Simulation summary

Calculations on hydrogen interstitial defect in amorphous In-Ga-Mg oxide of metal composition In:Ga:Mg = 1:1:1 (154-atom supercell, sample 6) with HSE06 + transition-state theory with r2SCAN prefactors (remark: a learned potential made the glass; the activation energy is too high, to judge by measurements on In-Ga-Zn oxides) yield an Arrhenius activation energy of the defect diffusivity (q = +1, 100–400 °C) of 1.23 eV and a log10 of the diffusion prefactor in cm²/s (charge +1, 100 to 400 °C) of -1.2.